{"formula": "Σ17(410) boundary in Mo with O inserted in cavity 1 and S substituted for the small-volume Mo atom", "xc": "LDA (CP2K, on a learned potential's structure, grid ry: 600, mesh ang: 28, transmission mesh ang: 130)", "specific resistance [fΩ m²]": 0.994}
{"formula": "oxygen adsorbed on Co(0001) after dosing 1.6 L O₂ at 300 K", "xc": "BEEF-vdW (VASP)", "adsorption energy of the last O atoms [eV]": -2.04, "mean O adsorption energy [eV]": -2.35}